crystal & space group & system & method & e²qQ/h of ²⁷Al [MHz] & spin density integrated over the atom's Voronoi cell [electrons] \\
\hline
wurtzite aluminum nitride & P63mc & Y-N pair (Y(Al)–N(i)), charge 0, spin 1/2, about Cs symmetry, nucleus: Al with 5 N at 1.88 to 1.91 Å, 1.9 Å from the atom with the most spin & r²SCAN on HSE06 geometries & 7.26 & -0.005 \\